First-principles data

Crystal  Case  Theory  Remark  Shortest bond from adsorbate C to surface B [Å]  C-H bond length within the adsorbate [Å]  C-C bond length within the adsorbate [Å]
adsorbed C2H2 on Ir(111) with preadsorbed B at 23.3 atoms/nm²  supercell area of 1.03 nm²  rev-vdW-DF2  the surface itself rearranges; the layer rearranges into a higher form than its reference, and a lower one may exist; the search may have missed a lower arrangement of the layer  1.52  1.09  1.55